Computed values

At the hybrid DFT (HSE06) level, a C dangling bond back-bonded to three Si atoms near the Al2O3/4H-SiC(0001) interface (0.9 Å into the 4H-SiC from interface 2, the C face, (000-1), of 4H-SiC against Al2O3, total charge 0, reaction: C-H + H′2 → C-H′ + HH′) (remark: one path at one site in one model; more than one step, with one saddle converged; this method missed its lab check) shows a forward energy barrier of 1.51 eV and an activation energy for the reverse reaction, Ea,r of 1.51 eV.
At the r²SCAN+rVV10 level, a Ge dangling bond backed by two Si and one Ge near the interface of SiO2 on relaxed Si0.5Ge0.5(001) (0.5 Å into the Si0.5Ge0.5 from interface 2, total charge 0, reaction: Ge-H + NH3 → Ge-NH2 + H2) (remark: one path at one site in one model; an end point may not be fully relaxed; the path dips below its start; not checked against measurements) shows a forward energy barrier of 1.45 eV and a reaction energy of 1.20 eV.
According to HISS, a Si dangling bond (backed by three Si, a centre of the Pb family) near the interface of SiO2 on (001) silicon (model 2) (1.1 Å into the Si from interface 1, total charge 0, reaction: Si-H → bare Si + H in a nearby bond) (remark: one path at one site in one model; the same calculation in HSE06 missed its lab check) has a forward energy barrier of 2.94 eV, an activation energy for the reverse reaction, Ea,r of 0.79 eV and a reaction energy of 2.14 eV.
At the HISS level, an N vacancy near the heterointerface of Al0.25Ga0.75N grown pseudomorphically on GaN(0001) (1.6 Å into the GaN from interface 1, the Ga face, (0001), of GaN against Al0.25Ga0.75N, total charge +2, reaction: H in the N vacancy → the vacancy + H on a nearby anion) (remark: one path at one site in one model; an end point may not be fully relaxed; not checked against measurements) shows a forward energy barrier of 2.61 eV, an activation energy for the reverse reaction, Ea,r of 1.08 eV and a reaction energy of 1.54 eV.